{"formula": "low-density amorphous structure of InGaZnO₄ at 4.75 grams per cubic centimetre", "case": "In atom (bonded to 5 O; 2.66 Å from the defect) at interstitial H (charge +1; as a hydroxyl; nearest metals In at 2.5 Å, In at 2.5 Å, Zn at 2.6 Å, In at 2.7 Å and In at 2.7 Å)", "xc": "LAK on r²SCAN geometries", "remark": "such values missed their lab check, which had only other elements; a learned potential made the glass", "C_Q(¹¹⁵In) [MHz]": 339}